Simulation summary

Within r2SCAN-D4//ωB97X-D3(BJ), the gas-phase dissociative electron attachment e⁻ + InMe2(PH3) → InMe2⁻ + PH3 (remark: not checked against measurements) is found to have a 0 K thermochemical limit for the reaction of -0.89 eV.
Within transition-state theory on RPBE, a single ruthenium atom on the (10-10) face of cobalt (remark: the same calculation in r2SCAN+rVV10 missed its lab check on barriers) is found to have a Γ_hop per path in the second easiest direction at 25 °C of 5e-07 s⁻¹, a Γ_hop per path in the second easiest direction at 100 °C of 0.0027 s⁻¹, a Γ_hop per path in the second easiest direction at 250 °C of 48 s⁻¹ and a Γ_hop per path in the second easiest direction at 400 °C of 11000 s⁻¹.
The point defect As_Ge in rutile GeO2 (#136) was studied in hybrid DFT (HSE06) (remark: this charge state isn't settled), where its r_min(As–O), charge state q = +1 equals 1.83 Å, its off-center distance of the As dopant, charge state +1 equals 0.00 Å, its r_min(As–O), charge state q = -1 equals 2.03 Å and its off-center distance of the As dopant, charge state -1 equals 0.00 Å.
Within hybrid DFT (HSE06), the point defect Mn_i in Si (most stable configuration of each charge state) is found to have a defect level E(+1/0) − Ev, hydrostatic strain with ΔV/V₀ = -1.5% of 0.932 eV, a defect level E(+1/0) − Ev, hydrostatic strain with ΔV/V₀ = +1.5% of 1.000 eV, an Ev-referenced +1/0 charge-state transition energy at -2% biaxial strain in the (001) plane, most favourable orientation of 0.786 eV, an ε(+1/0) − E_VBM for the lowest-energy orientation under [110] uniaxial stress at -1% strain of 0.876 eV and an ε(+1/0) − E_VBM for the lowest-energy orientation under [110] uniaxial stress at +1% strain of 0.928 eV.
Within DFT (r2SCAN), antimony-doped HfO2 in the polar Pca2_1 phase, Sb on 18.8% of cation sites with compensating V_O on 4.69% of O sites (0 GPa, Hf26Sb6O61 quasirandom supercell, single configuration) (remark: not checked against measurements) is found to have a bulk modulus K (VRH) of 144 GPa and a shear modulus G (VRH) of 78 GPa.
Within PBE0-D3(BJ)//ωB97X-D3(BJ), the gas-phase dissociative ionization e⁻ + Te(OH)(OiPr) → Te(OH)⁺ + OiPr + 2 e⁻ (remark: not checked against measurements) is found to have a 0 K thermochemical limit for the reaction of 10.89 eV.
Within HSE06 ΔSCF on r2SCAN geometries, a Zn atom (neighbours O at 1.98, 2.01, 2.03 and 2.05 Å; nearest metal Zn at 3.14 Å; 2.38 Å from the defect) at interstitial H (charge +1; as a hydroxyl; nearest metals Zn at 2.3 Å, Zn at 2.4 Å, Zn at 2.4 Å, In at 2.5 Å and Ga at 3.0 Å) in amorphous In-Ga-Zn oxide (In:Ga:Zn = 4:2:3) (remark: not checked against measurements; a learned potential made the glass; without the cell's charged background, about 0.2 eV higher per unit of positive charge) is found to have a Zn 2p XPS binding energy shift vs. the mean over Zn atoms in the defect-free film of 0.75 eV.
Hf5CuSb3 (P63/mcm) (r2SCAN structure) was studied in r2SCAN + SOC, where its Sharvin conductance per unit area through the (0001) plane equals 0.442 ×10¹⁵ S/m², its Sharvin conductance per unit area through the (10-10) plane equals 0.217 ×10¹⁵ S/m², its Sharvin conductance per unit area through the (11-20) plane equals 0.222 ×10¹⁵ S/m² and its Sharvin conductance per unit area through the (10-11) plane equals 0.378 ×10¹⁵ S/m².
the gas-phase reaction TeMe(tBu) → TeMe + tBu was studied in r2SCAN-D4//PBE0-D3(BJ) (remark: spin-orbit coupling is treated only roughly), where its DH_298 (bond dissociation enthalpy) equals 170.2 kJ/mol.
W in solid solution in NiSi (#62) (chemical potentials bounded by the elemental phases or spontaneous vacancy formation, competing compounds not considered) was studied in optB86b-vdW on r2SCAN geometries (remark: not checked against measurements), where its Q_int (equilibrium, Ni-rich, from the most stable site) equals 3.62 eV and its Q_int (equilibrium, Si-rich, from the most stable site) equals 4.60 eV.
The reaction O-H* + Ru(tmm)(CO)3 → O-Ru(CO)3(tmm·H)* (Ru(tmm)(CO)3 = tricarbonyl(trimethylenemethane)ruthenium) at a full inhibitor layer of 2,2,6,6-tetramethyl-3,5-heptanedione (enol) (bound by Hthd + OH* → C11H19O2* + H2O; 1.4 per nm²) on amorphous SiO2 with 4.1 OH per nm² (1.45 nm² cell) was studied in rev-vdW-DF2//r2SCAN+rVV10 (remark: not checked against measurements; an unconfirmed saddle; one patch of a glass that a learned potential made; the reference layer relaxed to a lower form; the slab has a lower form), where its TS energy relative to separated reactants equals 1.59 eV, its reaction barrier from the adsorbed state equals 2.09 eV and its inhibitor-induced shift in transition-state energy (inhibited minus uninhibited surface, each at its best site) equals 1.36 eV.
The reaction C2H2(g) → C2H2* (addition to dangling bonds; one C atom bonds to each site) at two neighbouring top atoms (bare C and bare C) on otherwise H-covered diamond(111) (0.88 nm² cell) was studied in RPBE//r2SCAN+rVV10 (remark: r2SCAN+rVV10 missed its lab check on barriers; a spin crossing wasn't calculated; a structure isn't fully relaxed; its electronic state is in doubt), where its transition state energy with respect to the isolated reactants equals 0.32 eV.
Within LAK on r2SCAN geometries, a Zn atom (neighbours O at 1.93, 1.94, 1.94 and 2.13 Å; nearest metal Zn at 2.87 Å; 7.24 Å from the defect) at an O vacancy holding one H (charge 0; as H on metal; the missing O was bonded to 1 Ga and 2 Zn; nearest metals Zn at 1.8 Å, Zn at 2.1 Å, Zn at 2.7 Å, Zn at 2.8 Å and Ga at 2.8 Å) in amorphous Ga-Zn oxide (Ga:Zn = 1:5) (remark: not checked against measurements; a learned potential made the glass; the structure isn't a minimum in HSE06; the isotropic part lacks core polarization; this form is never the stable one in HSE06) is found to have an isotropic part of the ⁶⁷Zn hyperfine interaction of 5.9 MHz, a smallest-magnitude principal value of the ⁶⁷Zn hyperfine tensor of 4.9 MHz, a ⁶⁷Zn hyperfine tensor eigenvalue of second-largest magnitude of 5.2 MHz and a ⁶⁷Zn hyperfine tensor eigenvalue of greatest magnitude of 7.6 MHz.
Within transition-state theory with Eckart tunneling on PW6B95-D3(BJ)//ωB97X-D3(BJ), the vapor-phase ligand metathesis of Ga(CH3)3 with Si2H6 giving GaH(CH3)2 and CH3SiH2SiH3 (remark: not checked against measurements) is found to have a log₁₀ of the rate coefficient in cm³ molecule⁻¹ s⁻¹ at 100 °C in the high-pressure limit of -29.9, a log₁₀ of the rate coefficient in cm³ molecule⁻¹ s⁻¹ at 200 °C in the high-pressure limit of -26.6, a log₁₀ of the rate coefficient in cm³ molecule⁻¹ s⁻¹ at 300 °C in the high-pressure limit of -24.5 and a log₁₀ of the rate coefficient in cm³ molecule⁻¹ s⁻¹ at 400 °C in the high-pressure limit of -23.0.
gaseous RhF2(OH)⁻ (doublet, anion of: difluoro(hydroxo)rhodium) was studied in r2SCAN-D4//ωB97X-D3(BJ), where its ΔE_elec (quartet − doublet) equals 0.31 eV.
the reaction MoHO2F* → MoO2F* + H* on Mo(110) was studied in non-spin-polarized r2SCAN+rVV10//rev-vdW-DF2 (remark: the same calculation in rev-vdW-DF2 missed its lab check; these minima needn't be the lowest), where its forward activation energy from the local minimum immediately preceding the transition state equals 0.189 eV and its transition-state energy relative to the local minimum just after it on the reaction path equals 0.334 eV.